Task: estimate the r²SCAN+rVV10 result for BaAc7Sb5Te2Se in No. 47.
Answer: volume 38.0 Å³ per atom